{"compound": "Sn₃Hg₃Se₂Te₄", "space_group": "Cm", "method": "rev-vdW-DF2", "energy of formation [eV per atom]": -0.2}
{"compound": "ZnAl4As4S", "space_group": "R3m", "method": "rev-vdW-DF2", "remark": "doubtful: it includes the strain energy of another functional's geometry", "energy of formation [eV per atom]": -0.6}
{"compound": "Hf₂Ta₃Al₆", "space_group": "Cmmm", "method": "PET-OMAD-S (machine-learned potential)", "energy of formation [eV per atom]": -0.2}
{"compound": "TlSe-type In₀.₅Ga₀.₅Te", "method": "optB86b-vdW", "energy of formation [eV per atom]": -0.3}
{"compound": "SrScAgTe₃", "space_group": "Cmcm", "method": "MACE-MPA-0+D3(BJ) (machine-learned potential)", "energy of formation [eV per atom]": -1.1}
{"compound": "YPd₂Sb", "space_group": "P6₃/mmc", "method": "GGA-PBEsol", "energy of formation [eV per atom]": -0.9}
{"compound": "Hf₃Co₂Cu₃", "space_group": "P6̄2m", "method": "SevenNet-0 (machine-learned potential)", "remark": "doubtful: it relaxed to a cell whose proportions differ from the given one's by over 8%", "energy of formation [eV per atom]": -0.3}
{"compound": "TiSe₂", "space_group": "R3̄m", "method": "MS-PBEl", "remark": "doubtful: it includes the strain energy of another functional's geometry", "energy of formation [eV per atom]": -1.1}
{"compound": "Ti₃CoPt₂Si₃", "space_group": "P3m1", "method": "MACE-MPA-0 (machine-learned potential)", "energy of formation [eV per atom]": -0.5}
{"compound": "Ca2AuO2Cl", "space_group": "R-3m", "method": "r²SCAN", "energy of formation [eV per atom]": -2.4}
{"compound": "Ru2Co5Ni3", "space_group": "P3m1", "method": "GGA-PBEsol", "energy of formation [eV per atom]": 0.1}
{"compound": "Zr2AuAl3", "space_group": "R-3m", "method": "MS2", "energy of formation [eV per atom]": -0.7}